Calculated properties

* wurtzite AlN (P63mc), Zr on Al's site next to interstitial N, charge -2, Cs symmetry, local vibrational mode: the highest of 3: r2SCAN fraction of the mode's kinetic energy on one N atom 2.28 Å from the defect N atom 0.75, fraction of the mode's kinetic energy on a nearby Al atom 0.12, kinetic energy distribution (KED) fraction for the N atom in the defect 0.10
* the gas-phase ligand exchange NbH3Cp2 + AlCl3 → NbH3CpCl + AlCpCl2: r²SCAN-D4//ωB97X-D3(BJ) (remark: not checked against measurements) enthalpy change at 298 K from the separated reactants to the singlet activated complex of step 2 of 2 46.5 kJ mol⁻¹
* amorphous Ga-Zn-O with Ga:Zn = 1:1, Ga atom (with a share of the trapped electrons; neighbours O at 1.90, 1.91 and 2.09 Å; nearest metal Zn at 2.52 Å; 1.62 Å from the defect) at an O vacancy (charge 0; the missing O was bonded to 2 Ga and 1 Zn; nearest metals Zn at 1.5 Å, Ga at 1.6 Å, Ga at 2.5 Å, Zn at 3.0 Å and Ga at 3.3 Å): r2SCAN (remark: such values missed their lab check; a learned potential made the glass; the sign means little, as η is near 1) nuclear quadrupole coupling constant C_Q of ⁷¹Ga 31.9 MHz, EFG asymmetry parameter η 0.98
* hexagonal S2W (P63/mmc, no. 194), 2H polytype, [2-1-10] uniaxial tension, all other stress components zero: HSE06 on r²SCAN+rVV10 geometries (remark: the same calculation in r2SCAN+rVV10 missed its lab check; the structure may change to another form before the highest stress) theoretical tensile strength evaluated at the r2SCAN+rVV10 peak strain 22.4 GPa